Simulation summary

r2SCAN+SOC run on Zr4AuC2As (P-6m2), hafnium substitutional on zirconium (HfZr) (site 2 of 2), site fraction 1/16 finished: density of electronic states g(E) within roughly 0.4 eV on either side of the Fermi level = 0.466 states/eV per atom
r2SCAN+SOC run on Pt3Si (C2/m), Ag substituting for Pt (site 2 of 3), 1 in 24 finished: density of electronic states g(E) within roughly 0.4 eV on either side of the Fermi level = 0.294 states/eV per atom
r²SCAN run on Y5Cu4Ga (P4/mmm), Si substituting for Ga, 1 in 4 finished: density of electronic states g(E) within roughly 0.4 eV on either side of the Fermi level = 0.638 states/eV per atom
r²SCAN run on Zr3AlS (Cmcm), neutral sulfur self-interstitial (S_{i}), 30-site supercell finished: density of electronic states g(E) within roughly 0.4 eV on either side of the Fermi level = 0.535 states/eV per atom
HISS run on L12-ordered Fe3Pt, nickel substitutional on iron (NiFe), site fraction 1/24 (remark: doubtful: the cell isn't fully relaxed) finished: density of electronic states g(E) within roughly 0.4 eV on either side of the Fermi level = 0.324 states/eV per atom, spin polarisation in the vicinity of the Fermi level = -43.00 %, net magnetic moment of the simulation cell (spin only) = 76.3 Bohr magnetons, max. atomic spin moment m_s = 3.458 Bohr magnetons
HSE06 run on Magnéli phase tetratitanium heptoxide finished: density of electronic states g(E) within roughly 0.4 eV on either side of the Fermi level = 0.070 states/eV per atom, spin polarisation in the vicinity of the Fermi level = -56.48 %, max. atomic spin moment m_s = 0.616 Bohr magnetons
SG4 run on Ta2Nb4C3N3 (P-3m1) finished: density of electronic states g(E) within roughly 0.4 eV on either side of the Fermi level = 0.325 states/eV per atom
r²SCAN run on SrRuSi3 (I4mm), neutral ruthenium-site vacancy (VRu), 25-site supercell finished: density of electronic states g(E) within roughly 0.4 eV on either side of the Fermi level = 0.381 states/eV per atom
LDA run on Zr3CuAl3Ge2 (P-62m) finished: density of electronic states g(E) within roughly 0.4 eV on either side of the Fermi level = 0.382 states/eV per atom
HSE12 run on YPt4GaAl2 (R-3m), neutral gallium-site vacancy (VGa), 32-site supercell finished: density of electronic states g(E) within roughly 0.4 eV on either side of the Fermi level = 0.268 states/eV per atom
TPSS run on Ti4N3 (Cmmm), neutral Ti interstitial, 28-atom cell finished: density of electronic states g(E) within roughly 0.4 eV on either side of the Fermi level = 0.492 states/eV per atom
HISS run on PdGa (P213), Al substituting for Ga, 1 in 16 finished: density of electronic states g(E) within roughly 0.4 eV on either side of the Fermi level = 0.231 states/eV per atom
HSE06 run on IrCuAl2 (Fm-3m), neutral copper-on-aluminum antisite (CuAl), 32-site supercell finished: density of electronic states g(E) within roughly 0.4 eV on either side of the Fermi level = 0.297 states/eV per atom
HSE06 run on Ti6MoCu (I4/mmm), neutral copper-site vacancy (VCu), 32-site supercell finished: density of electronic states g(E) within roughly 0.4 eV on either side of the Fermi level = 0.927 states/eV per atom
r²SCAN run on CaCuSb (P63/mmc) finished: density of electronic states g(E) within roughly 0.4 eV on either side of the Fermi level = 0.137 states/eV per atom
WC run on Hf3Ti4N7 (I4mm), zirconium substitutional on titanium (ZrTi) (site 4 of 4), 25% Zr doping finished: density of electronic states g(E) within roughly 0.4 eV on either side of the Fermi level = 0.364 states/eV per atom
r2SCAN+SOC run on Mg5Au3 (I4/mcm) finished: density of electronic states g(E) within roughly 0.4 eV on either side of the Fermi level = 0.258 states/eV per atom
r²SCAN run on TaMoS3Se (P-3m1) finished: density of electronic states g(E) within roughly 0.4 eV on either side of the Fermi level = 0.316 states/eV per atom
r2SCAN+rVV10 run on NbWMoCo5 (Amm2), neutral tungsten-site vacancy (VW), 32-site supercell (remark: doubtful) finished: density of electronic states g(E) within roughly 0.4 eV on either side of the Fermi level = 0.860 states/eV per atom, spin polarisation in the vicinity of the Fermi level = -16.47 %, net magnetic moment of the simulation cell (spin only) = 19.6 Bohr magnetons, max. atomic spin moment m_s = 1.760 Bohr magnetons
AM05 run on YAlSn2 (P4/mmm) finished: density of electronic states g(E) within roughly 0.4 eV on either side of the Fermi level = 0.462 states/eV per atom
PBEsol+SOC run on V2MnCo9 (P4/mmm) finished: density of electronic states g(E) within roughly 0.4 eV on either side of the Fermi level = 1.210 states/eV per atom, max. atomic spin moment m_s = 1.958 Bohr magnetons, max. abs. orbital moment on a single atom = 0.015 Bohr magnetons
r²SCAN run on Mn2Ir2Co2GaSi (P-4m2) finished: density of electronic states g(E) within roughly 0.4 eV on either side of the Fermi level = 0.383 states/eV per atom, spin polarisation in the vicinity of the Fermi level = 56.06 %, max. atomic spin moment m_s = 3.520 Bohr magnetons
HSEsol run on Zr6RhAs2 (P31m), neutral arsenic-on-zirconium antisite (AsZr) (14-fold site), 27-site supercell finished: density of electronic states g(E) within roughly 0.4 eV on either side of the Fermi level = 0.532 states/eV per atom
rev-vdW-DF2 run on niobium diselenide (NbSe2) (P63/mmc), zinc substitutional on niobium (ZnNb) (site 1 of 2), site fraction 1/12 finished: density of electronic states g(E) within roughly 0.4 eV on either side of the Fermi level = 0.606 states/eV per atom